1. H-covered Ge(110), neutral Si atom on Ge's site, 1.36 nm² cell: RPBE//r2SCAN+rVV10 (remark: r2SCAN+rVV10 missed its lab check) segregation energy from the sixth atomic layer to the top atomic layer (negative if favourable) -0.15 eV, segregation energy from the sixth atomic layer to the second atomic layer (negative if favourable) -0.01 eV, segregation energy from the sixth atomic layer to the third atomic layer (negative if favourable) -0.01 eV, segregation energy from the sixth atomic layer to the fourth atomic layer (negative if favourable) 0.00 eV
2. clean GaN(10-10) surface under −3.0% in-plane strain, neutral In atom on Ga's site, 1.24 nm² cell: ωB97M-V//r2SCAN+rVV10 (remark: r2SCAN+rVV10 missed its lab check) segregation energy from the sixth atomic layer to the top atomic layer (negative if favourable) -0.33 eV, segregation energy from the sixth atomic layer to the second atomic layer (negative if favourable) 0.06 eV, segregation energy from the sixth atomic layer to the third atomic layer (negative if favourable) -0.10 eV, segregation energy from the sixth atomic layer to the fourth atomic layer (negative if favourable) -0.01 eV